{"compound": "FeCo₄PdPt₅Cu", "space_group": "Pm, #6", "method": "r²SCAN", "remark": "doubtful: the k-mesh, or the interpolation on it, may be too coarse", "lattice constant a [Å]": 5.431, "lattice constant b [Å]": 2.709}
{"compound": "TiAgCuAl", "space_group": "P4mm, #99", "method": "r²SCAN", "lattice constant a [Å]": 2.851, "lattice constant c [Å]": 7.400, "density [g/cm³]": 6.798, "mean distance to the nearest neighbour [Å]": 2.645, "shortest distance between two atoms [Å]": 2.538}
{"compound": "Ca₂Ag₄ZnAl₃", "space_group": "P4̄m2, #115", "method": "r²SCAN", "lattice constant a [Å]": 4.339, "lattice constant c [Å]": 10.95}
{"compound": "Sc₂GaAl₂N₅", "space_group": "Imm2, #44", "method": "HSE", "lattice constant a [Å]": 3.244, "lattice constant b [Å]": 3.244, "lattice constant c [Å]": 23.04}
{"compound": "Ge₇SSe₃Te₃", "space_group": "Cm, #8", "system": "As substituting for Te (site 2 of 3), on 1 of 12 sublattice sites", "method": "r²SCAN", "lattice constant a [Å]": 7.733, "lattice constant b [Å]": 3.975, "lattice constant c [Å]": 23.09, "mean distance from the doped site to its 6 nearest neighbours [Å]": 2.845, "change in volume per atom [%]": -1.230}
{"compound": "HgZn₂SSe₂", "space_group": "Imm2, #44", "method": "r²SCAN", "lattice constant a [Å]": 4.023, "lattice constant b [Å]": 4.057, "lattice constant c [Å]": 17.43}
{"compound": "MgRh₃B", "space_group": "C2, #5", "method": "r²SCAN", "lattice constant a [Å]": 5.595, "lattice constant b [Å]": 8.185, "lattice constant c [Å]": 2.885}
{"compound": "SrRuFeO₆", "space_group": "P312, #149", "system": "Os substituting for Fe, on 1 of 6 sublattice sites", "method": "r²SCAN", "lattice constant a [Å]": 5.053, "lattice constant c [Å]": 5.385, "mean distance from the doped site to its 6 nearest neighbours [Å]": 1.901, "change in volume per atom [%]": 0.961}
{"compound": "MgRhPdZn", "space_group": "F4̄3m, #216", "system": "In substituting for Mg, on 1 of 8 sublattice sites", "method": "r²SCAN", "lattice constant a [Å]": 6.121, "mean distance from the doped site to its 8 nearest neighbours [Å]": 2.669, "change in volume per atom [%]": 1.028}
{"compound": "InYAl₂N₄", "space_group": "P3m1, #156", "system": "Ti substituting for Al (site 1 of 2), 1 in every 8, with +3% equibiaxial strain parallel to (0001) in the ordered crystal's frame", "method": "GGA-PBEsol", "lattice constant a [Å]": 3.472, "lattice constant c [Å]": 10.54, "mean distance from the doped site to its 4 nearest neighbours [Å]": 2.013, "change in volume per atom [%]": -0.546}
{"compound": "Ba2Mg5Si3", "space_group": "P4mm", "method": "r²SCAN", "lattice constant a [Å]": 4.647, "lattice constant c [Å]": 11.81, "density [g/cm³]": 3.127, "mean distance to the nearest neighbour [Å]": 2.854, "mean distance from Ba to its 12 nearest neighbours [Å]": 3.556}
{"compound": "Ti₃Pt₃Ge₂Si", "space_group": "Imm2, #44", "method": "r²SCAN", "lattice constant a [Å]": 4.184, "lattice constant b [Å]": 12.56, "lattice constant c [Å]": 5.922, "density [g/cm³]": 9.627, "mean distance to the nearest neighbour [Å]": 2.538, "shortest distance between two atoms [Å]": 2.511}
{"compound": "orthorhombic magnesium silicon nitride", "space_group": "Pna2₁, #33", "system": "Co substituting for Mg, on 1 of 8 sublattice sites", "method": "HSE", "lattice constant a [Å]": 5.264, "lattice constant b [Å]": 6.429, "lattice constant c [Å]": 4.981, "mean distance from the doped site to its 4 nearest neighbours [Å]": 2.068, "change in volume per atom [%]": -0.335}
{"compound": "Ba₃In₂Bi₄", "system": "(010) slab, with a thickness of about 7 Å, orientation given in the ordered crystal's own axes", "method": "GGA-PBEsol", "lattice constant a [Å]": 8.160, "lattice constant b [Å]": 16.89, "mean distance to the nearest neighbour [Å]": 3.121, "height between the outermost atoms [Å]": 5.410}
{"compound": "Ca₃VN₃", "space_group": "Cmcm, #63", "system": "Co substituting for vanadium, on 1 of 4 sublattice sites", "method": "r²SCAN", "lattice constant a [Å]": 8.497, "lattice constant b [Å]": 10.30, "lattice constant c [Å]": 5.019, "mean distance from the doped site to its 3 nearest neighbours [Å]": 1.844, "change in volume per atom [%]": -0.876}
{"compound": "BaRuIrAs₂", "system": "(100) slab, slab thickness of about 8 Å", "method": "GGA-PBEsol", "lattice constant a [Å]": 4.091, "lattice constant b [Å]": 12.47, "mean distance to the nearest neighbour [Å]": 2.575, "height between the outermost atoms [Å]": 6.931}